Simulation summary

[PBEsol] Cu7Si [Fm-3m]: formation energy = -0.07 eV per atom
[r²SCAN+D3(BJ)] YBr2Cl [P1]: formation energy = -2.47 eV per atom
[PET-MAD-S 1.6 (machine-learned potential)] potassium indium fluoride (K2InF5) [P4/mmm]: formation energy = -2.91 eV per atom
[OFR2] titanium niobium aluminum carbide (Ti3NbAl2C2) [P3m1]: formation energy = -0.77 eV per atom